DFT results

MnPb₄Rh₂ [P4/mmm] / PBEsol+DMFT (remark: not the ground state) / long-time d-shell moment in the paramagnet (maximum over sites): 3.688 μB / largest instantaneous d-shell magnetic moment: 3.793 μB
Mn2MoN [R3m], -2% biaxial strain in the (11-20) plane / PBEsol+DMFT / long-time d-shell moment in the paramagnet (maximum over sites): 1.092 μB / largest instantaneous d-shell magnetic moment: 2.292 μB / ratio of the quasiparticle effective mass to the band mass: 1.958